Simulation summary

PtNi6V2 in C2/m
functional: DFT-r2SCAN
principal EFG component V_zz at the Pt site: -20.1 ×10²¹ V/m²
Pt quadrupolar asymmetry parameter η_Q: 0.42

HfIrCu in Cmcm
functional: DFT-r2SCAN
principal EFG component V_zz at the Hf site: 14.3 ×10²¹ V/m²
Hf quadrupolar asymmetry parameter η_Q: 0.27
size of the Hf NMR quadrupolar coupling C_Q: 1164 MHz
highest-frequency Hf NQR line: 248 MHz
principal EFG component V_zz at the Ir site: -9.33 ×10²¹ V/m²
Ir quadrupolar asymmetry parameter η_Q: 0.00

Zn2AuSc3 in P4/mmm
functional: DFT-r2SCAN
principal EFG component V_zz at the Au site: -9.74 ×10²¹ V/m²
Au quadrupolar asymmetry parameter η_Q: 0.00
size of the Au NMR quadrupolar coupling C_Q: 129 MHz
highest-frequency Au NQR line: 64.4 MHz

Pd2IrRuLa8 in P2/m
functional: DFT-r2SCAN
principal EFG component V_zz at the Ir site: -21.5 ×10²¹ V/m²
Ir quadrupolar asymmetry parameter η_Q: 0.84

Ga2Ir2Ca3 in Pbcm
functional: DFT-r2SCAN
principal EFG component V_zz at the Ir site: -27.5 ×10²¹ V/m²
Ir quadrupolar asymmetry parameter η_Q: 0.83
size of the Ir NMR quadrupolar coupling C_Q: 543 MHz
highest-frequency Ir NQR line: 302 MHz

AuPt2Hf2 in P4/mbm
functional: DFT-r2SCAN
principal EFG component V_zz at the Hf site: 21.2 ×10²¹ V/m²
Hf quadrupolar asymmetry parameter η_Q: 0.54
size of the Hf NMR quadrupolar coupling C_Q: 1730 MHz
highest-frequency Hf NQR line: 360 MHz
principal EFG component V_zz at the Pt site: 25.8 ×10²¹ V/m²
Pt quadrupolar asymmetry parameter η_Q: 0.35

ordered Cs0.5Rb0.5HgCl3 in C2/c
functional: r2SCAN+rVV10
principal EFG component V_zz at the Rb site: -2.11 ×10²¹ V/m²

ordered K2AuSb0.5P0.5 in Amm2
functional: r2SCAN+rVV10
principal EFG component V_zz at the Au site: -52.6 ×10²¹ V/m²
Au quadrupolar asymmetry parameter η_Q: 0.07
size of the Au NMR quadrupolar coupling C_Q: 696 MHz
highest-frequency Au NQR line: 348 MHz

AlPtLa4 in P21/m
functional: DFT-r2SCAN
principal EFG component V_zz at the Pt site: -27.1 ×10²¹ V/m²
Pt quadrupolar asymmetry parameter η_Q: 0.80

Mg3Pt2AuGa3 in P-62m
functional: DFT-r2SCAN
principal EFG component V_zz at the Pt site: 15.2 ×10²¹ V/m²
Pt quadrupolar asymmetry parameter η_Q: 0.00

IrYB4 in I4/mmm
functional: DFT-r2SCAN
principal EFG component V_zz at the Ir site: 14.2 ×10²¹ V/m²
Ir quadrupolar asymmetry parameter η_Q: 0.11
size of the Ir NMR quadrupolar coupling C_Q: 280 MHz
highest-frequency Ir NQR line: 140 MHz

Cu3Au2 in Immm
functional: DFT-r2SCAN
principal EFG component V_zz at the Au site: -9.38 ×10²¹ V/m²
Au quadrupolar asymmetry parameter η_Q: 0.90
size of the Au NMR quadrupolar coupling C_Q: 124 MHz
highest-frequency Au NQR line: 69.9 MHz

PtTi5 in Cmmm
functional: DFT-r2SCAN
principal EFG component V_zz at the Pt site: 28.0 ×10²¹ V/m²
Pt quadrupolar asymmetry parameter η_Q: 0.10

Au2Ca5Ge in I4/mcm
functional: DFT-r2SCAN
principal EFG component V_zz at the Au site: -12.9 ×10²¹ V/m²
Au quadrupolar asymmetry parameter η_Q: 0.38
size of the Au NMR quadrupolar coupling C_Q: 170 MHz
highest-frequency Au NQR line: 87.3 MHz

Au2Sr2Ba in P4/mbm
functional: DFT-r2SCAN
principal EFG component V_zz at the Au site: 14.7 ×10²¹ V/m²
Au quadrupolar asymmetry parameter η_Q: 0.48
size of the Au NMR quadrupolar coupling C_Q: 194 MHz
highest-frequency Au NQR line: 101 MHz

Pt2FeHf6 in Amm2
functional: DFT-r2SCAN
principal EFG component V_zz at the Pt site: 30.0 ×10²¹ V/m²
Pt quadrupolar asymmetry parameter η_Q: 0.79

In2AuBa2 in C2/m
functional: DFT-r2SCAN
principal EFG component V_zz at the Au site: 19.6 ×10²¹ V/m²
Au quadrupolar asymmetry parameter η_Q: 0.93
size of the Au NMR quadrupolar coupling C_Q: 260 MHz
highest-frequency Au NQR line: 147 MHz

PtCaSr2 in Pnma
functional: DFT-r2SCAN
principal EFG component V_zz at the Pt site: 9.42 ×10²¹ V/m²
Pt quadrupolar asymmetry parameter η_Q: 0.95

PtPd5La2 in Pbam
functional: DFT-r2SCAN
principal EFG component V_zz at the Pt site: -26.0 ×10²¹ V/m²
Pt quadrupolar asymmetry parameter η_Q: 0.02

AuPm3O6 in P-1
functional: DFT-r2SCAN
principal EFG component V_zz at the Au site: 14.6 ×10²¹ V/m²
Au quadrupolar asymmetry parameter η_Q: 0.45
size of the Au NMR quadrupolar coupling C_Q: 193 MHz
highest-frequency Au NQR line: 99.9 MHz

PuNCl in R-3m
functional: r2SCAN+rVV10
principal EFG component V_zz at the N site: -0.74 ×10²¹ V/m²
N quadrupolar asymmetry parameter η_Q: 0.28
size of the N NMR quadrupolar coupling C_Q: 0.366 MHz
highest-frequency N NQR line: 0.300 MHz
principal EFG component V_zz at the Cl site: 2.49 ×10²¹ V/m²
Cl quadrupolar asymmetry parameter η_Q: 0.25

In4AuPt3Sr2 in P-4m2
functional: DFT-r2SCAN
principal EFG component V_zz at the Au site: 19.3 ×10²¹ V/m²
Au quadrupolar asymmetry parameter η_Q: 0.00

Sn2AuTi8 in C2/m
functional: DFT-r2SCAN
principal EFG component V_zz at the Au site: -31.8 ×10²¹ V/m²
Au quadrupolar asymmetry parameter η_Q: 0.49
size of the Au NMR quadrupolar coupling C_Q: 421 MHz
highest-frequency Au NQR line: 219 MHz

IrBiCa2O8 in Cmmm
functional: DFT-r2SCAN
principal EFG component V_zz at the Ir site: 12.7 ×10²¹ V/m²
Ir quadrupolar asymmetry parameter η_Q: 0.48
size of the Ir NMR quadrupolar coupling C_Q: 251 MHz
highest-frequency Ir NQR line: 130 MHz